tetragonal Br3 Nb1 O1 (space group P-421m) | r2SCAN+rVV10 | wavenumber of the softest optical phonon: 21 1/cm | highest Γ-point phonon frequency including LO–TO splitting: 820 1/cm | total width Δω of the hyperbolic spectral ranges: 265 1/cm | frequency of the softest polar mode: 122 1/cm
K4HfTe3Br2 (space group Cmcm) | r2SCAN+rVV10 | wavenumber of the softest optical phonon: 28 1/cm | highest Γ-point phonon frequency including LO–TO splitting: 173 1/cm
B1 TlCl | r2SCAN+rVV10 | wavenumber of the softest optical phonon: 85 1/cm | highest Γ-point phonon frequency including LO–TO splitting: 167 1/cm
rhombohedral Bi1 Na1 S2 (space group R-3m) | r2SCAN | wavenumber of the softest optical phonon: 77 1/cm | frequency of the softest polar mode: 77 1/cm | width of the negative-permittivity region between 30 and 330 cm⁻¹: 82 1/cm
Be(N3)2 (space group P42/m) | r2SCAN+rVV10 | wavenumber of the softest optical phonon: 108 1/cm | highest Γ-point phonon frequency including LO–TO splitting: 2310 1/cm | total width Δω of the hyperbolic spectral ranges: 275 1/cm | frequency of the softest polar mode: 678 1/cm
monoclinic Br6 Cs2 Ge1 Sn1 (space group Cm) | r2SCAN+rVV10 | wavenumber of the softest optical phonon: 27 1/cm | highest Γ-point phonon frequency including LO–TO splitting: 196 1/cm | frequency of Cs vibrating in phase with its periodic images: 35 1/cm
NbO2Cl (space group P21/m) | r2SCAN+rVV10 | wavenumber of the softest optical phonon: 63 1/cm | highest Γ-point phonon frequency including LO–TO splitting: 943 1/cm | total width Δω of the hyperbolic spectral ranges: 605 1/cm | frequency of the softest polar mode: 131 1/cm
monoclinic S28 Ti9 Zr5 (space group P2/m) | r2SCAN+rVV10 | wavenumber of the softest optical phonon: 15 1/cm | highest Γ-point phonon frequency including LO–TO splitting: 386 1/cm
monoclinic Zr(OH)2F2·5H2O (space group P2/c) | r2SCAN+rVV10 | wavenumber of the softest optical phonon: -101 1/cm | highest Γ-point phonon frequency including LO–TO splitting: 3748 1/cm
rhombohedral Ag1 O3 V1 (space group R3c) | r2SCAN+rVV10 | wavenumber of the softest optical phonon: 82 1/cm | highest Γ-point phonon frequency including LO–TO splitting: 889 1/cm
hexagonal As3 Pd1 Rb1 Th2 (space group P-6m2) | r2SCAN+rVV10 | wavenumber of the softest optical phonon: -33 1/cm | highest Γ-point phonon frequency including LO–TO splitting: 210 1/cm
triclinic C4 N4 Ru1 Sr3 (space group P1) | r2SCAN+rVV10 | wavenumber of the softest optical phonon: 68 1/cm | highest Γ-point phonon frequency including LO–TO splitting: 1960 1/cm | total width Δω of the hyperbolic spectral ranges: 369 1/cm | frequency of the softest polar mode: 68 1/cm